Calculated properties

| formula | system | method | remark | result |
|---|---|---|---|---|
| amorphous mixed oxide of indium, gallium and zinc in the atomic proportions 1:4:1 | O atom (neighbours Ga at 1.82 Å (which has 4 O), Ga at 1.84 Å (4 O), Ga at 2.11 Å (5 O)), defect-free quenched configuration #2, spectral broadening 1 eV, measured ZnO peak used as the energy calibration standard | r2SCAN with half a core hole | not checked against measurements; a learned potential made the glass | maximum cross-section σ_max of the 1st of 2 O K-edge absorption peaks 1.17 Mb; oxygen K-edge photoabsorption cross section at peak 2 of 2 0.95 Mb |
| amorphous mixed oxide of indium, gallium and zinc in the atomic proportions 4:2:3 | O atom (neighbours Ga at 1.96 Å (which has 4 O), Zn at 2.00 Å (4 O), Ga at 2.01 Å (5 O), In at 2.40 Å (6 O)), defect-free quenched configuration #5, spectral broadening 1 eV, measured ZnO peak used as the energy calibration standard | r2SCAN with a full core hole | not checked against measurements; a learned potential made the glass | maximum cross-section σ_max of the 1st of 2 O K-edge absorption peaks 1.41 Mb; oxygen K-edge photoabsorption cross section at peak 2 of 2 0.97 Mb |
| amorphous mixed oxide of indium, gallium and zinc in the atomic proportions 2:1:3 | O atom (neighbours Zn at 1.94 Å (which has 4 O), Zn at 1.94 Å (5 O), Zn at 2.10 Å (4 O), In at 2.19 Å (6 O)), defect-free quenched configuration #6, spectral broadening 1 eV, measured ZnO peak used as the energy calibration standard | r2SCAN with a full core hole | not checked against measurements; a learned potential made the glass | maximum cross-section σ_max of the 1st of 2 O K-edge absorption peaks 0.78 Mb; oxygen K-edge photoabsorption cross section at peak 2 of 2 1.11 Mb |
| amorphous mixed oxide of indium, gallium and zinc in the atomic proportions 1:1:2 | O atom (of a hydroxyl; neighbours Ga at 1.87 Å (which has 4 O), In at 2.16 Å (5 O); H at 1.006 Å; 1.01 Å from the defect) at interstitial H (charge +1; as a hydroxyl; nearest metals Ga at 2.5 Å, Zn at 2.6 Å, Ga at 2.7 Å, In at 2.7 Å and In at 2.8 Å), 1 eV line broadening, absolute energy scale set by the measured peak of ZnO | r2SCAN with half a core hole | not checked against measurements; a learned potential made the glass; includes a lasting rearrangement of the glass | maximum cross-section σ_max of the 1st of 3 O K-edge absorption peaks 0.75 Mb; oxygen K-edge photoabsorption cross section at peak 2 of 3 0.77 Mb; peak absorption cross section σ_peak at the oxygen K edge (3rd peak out of 3) 1.46 Mb |